Computed values

BaSrHf2O6 (barium strontium hafnium oxide) (P4/mmm), P4/mmm ordering, 67% unlike pairs by PET-OMat-S+D3(BJ) (machine-learned potential) -> energy per atom referenced to the P4/mmm-ordered phase with 33% unlike pairs 2.016 meV per atom